Within B1WC, trigonal BaCaAu2Bi2 (space group P-3m1) is found to have a volume of 28.7 Å³ per atom.
rhombohedral BaPb2I6 (space group R-3m) was studied in r2SCAN+rVV10 (remark: without LO-TO splitting), where its highest zone-center phonon frequency equals 137 cm⁻¹.
HfZrSe2Te2 (space group Cm) (+3% biaxial strain in the (100) plane) was studied in HSE06+D3(BJ), where its theoretical band gap equals 0.37 eV.
orthorhombic ordered Cs0.75Rb0.25Br (space group Cmmm) was studied in HSE06, where its theoretical smallest direct gap equals 5.419 eV.